{"compound": "Pt6FeSc", "space_group": "#123", "method": "r²SCAN", "spontaneous magnetization [T]": 0.50, "electron spin polarisation at ε_F [%]": -1}
{"compound": "Ga2CaP2", "space_group": "#166", "method": "r²SCAN", "K/G": 1.36, "longitudinal elastic wave velocity (v_l) [km s⁻¹]": 6.07, "transverse acoustic velocity [km s⁻¹]": 3.70, "average speed of sound [km s⁻¹]": 4.09, "Debye characteristic temperature [K]": 442, "κ_ph,min [W m⁻¹ K⁻¹]": 0.99}
{"compound": "PtY6Te2", "space_group": "#189", "method": "r2SCAN+rVV10", "free-carrier plasma frequency [eV]": 2.21, "rms Fermi velocity ⟨v_F²⟩^(1/2) [×10⁵ m/s]": 2.55, "ρ_0λ product [×10⁻¹⁶ Ω m²]": 29.5, "smallest principal plasma frequency [eV]": 1.38, "plasma frequency along the direction where it is highest [eV]": 3.30, "electrical resistivity times electron mean free path (ρ·λ) for transport along the best axis [×10⁻¹⁶ Ω m²]": 14.8}
{"compound": "Re2U2C3", "space_group": "#12", "method": "r²SCAN", "elastic modulus c44 [GPa]": 96.4, "elastic modulus c55 [GPa]": 93.3, "elastic modulus c66 [GPa]": 116, "elastic modulus c15 [GPa]": 31.3, "elastic modulus c25 [GPa]": 6.4, "elastic modulus c35 [GPa]": 18.4}